KSrMg4 (F-43m) / PBEsol / calculated energy band gap 0.00 eV
Ca3IrC4 (C2/m) / HSEsol / calculated energy band gap 0.00 eV